Calculated properties

AgNiZn6 [P4/mmm]; r2SCAN; zz component of the Ni electric-field-gradient tensor in its principal axis system -0.21 ×10²¹ V/m²; η_Q(Ni) 0.00; unsigned quadrupole coupling constant (QCC) of Ni 0.840 MHz; highest NQR transition frequency for Ni 0.420 MHz; zz component of the Ag electric-field-gradient tensor in its principal axis system 0.79 ×10²¹ V/m²; η_Q(Ag) 0.00
C5H6ClN3O3 [P2_1/c]; r²SCAN+rVV10; calculated smallest direct band-gap energy E_g,dir 2.93 eV
In5PdTi4 [P4/mmm]; r2SCAN; second-order elastic constant C11 168 GPa; second-order elastic constant C12 52.2 GPa; second-order elastic constant C13 74.6 GPa; second-order elastic constant C33 136 GPa; second-order elastic constant C44 80.4 GPa; second-order elastic constant C66 45.5 GPa
FeHf5Te3 [Pnma]; r2SCAN; m(Fe) 1.55 Bohr magnetons
C9H6CrO3 [P2_1/m]; r²SCAN+rVV10; m*_h,b 26 m_0; m_h* (⊥ ab plane) 33 m_0
In4(P2S6)3 [P21/c]; r²SCAN+rVV10; B/G ratio 1.62; longitudinal speed of sound 3.99 km/s; shear sound velocity 2.32 km/s; average elastic wave velocity v_m 2.58 km/s; Debye characteristic temperature 272 K; minimal lattice thermal conductivity (k_min) 0.60 W m⁻¹ K⁻¹
Ba5Mg [C2/m]; r2SCAN; minimum Ba–Mg interatomic distance 3.76 Å; Ba–Ba nearest-neighbor distance 4.25 Å
PrAgPb [P63mc]; r2SCAN (remark: 4f levels left out); calculated VBM–CBM gap 0.0 eV
Ca5Al5Bi [P-6m2]; r2SCAN; absorption cross section per unit volume of a small sphere in water from 400 to 700 nm 15 μm²/μm³; absorption cross section per unit volume of a small sphere in water from 700 to 1350 nm 4.3 μm²/μm³
Y2Fe2Rh3B4 [Fmmm]; r2SCAN; number of 2p electrons per boron atom in filled states 2.5; E_F-referenced center of mass of the occupied B 2p partial DOS -4.06 eV
LiH2SeI [Pmma]; r²SCAN+rVV10; calculated smallest direct band-gap energy E_g,dir 3.92 eV; bandgap calculated with spin–orbit coupling (SOC) 3.45 eV
At6Cs2LuNa [Fm-3m]; r²SCAN+rVV10; minimum Lu–At interatomic distance 3.03 Å; minimum Na–At interatomic distance 3.14 Å; minimum Cs–At interatomic distance 4.37 Å
CuGeTa [Pnma]; r2SCAN; N(E_F) with SOC 0.06 per eV per atom
Ca6N2Sn3Sr [Cmmm]; r2SCAN; real part of the dielectric function at 633 nm 10; ε_2 at 633 nm 9.9
La2RuAg [P2/m]; r2SCAN; bare Drude plasma energy 4.04 eV; lowest bare plasma energy over all polarisations 3.66 eV; lowest plasmon energy 10.91 eV; plasmonic quality factor −ε_1/ε_2 at 633 nm 0.10; opaque-surface solar absorptance α_sol 43 %; daylight transmittance of a 10 nm film 20 %
CuGa6Pd [C2/m]; r2SCAN; interband contribution to ε_2 at 3 eV 12; interband contribution to ε_2 at 5 eV 6.4